First-principles data

Formula  Symmetry  System  Theory  Result
γ-magnesium dihydride  Pbcn  -  PBEsol+SOC  calculated band gap 3.4 eV
Cd4Hg2SeSTe4  C222  -0.5% biaxial strain in the (001) plane  hybrid DFT (HSE06)  volume 32 Å³/atom
Sc5InN6  P4/mmm  -1% biaxial strain in the (001) plane  DFT (r2SCAN)  volume 12 Å³/atom
KCu4As3  P4/mmm  -  hybrid DFT (HSE06)  calculated band gap 0.0 eV
Zr4TiTaN6  Amm2  -  TM  density of states within about 0.4 eV of the Fermi level 0.339 states/eV per atom
Mg2SOCl2  C2  -  r2SCAN+D3(BJ)  energy of formation -1.8 eV/atom
Mg2ZnHgSSe3  Pm  -  hybrid DFT (HSE06)  calculated smallest direct gap 1.847 eV; hole mass (harmonic mean over directions) 0.372 m_e
Nb2RuIrO8  Imm2  +0.5% biaxial strain in the (001) plane  DFT (r2SCAN)  lattice constant a 6.821 Å; lattice constant b 6.830 Å; lattice constant c 5.851 Å; density 7.396 g/cm³; mean distance to the nearest neighbour 1.973 Å; shortest distance from Nb to its first shell of neighbours 1.915 Å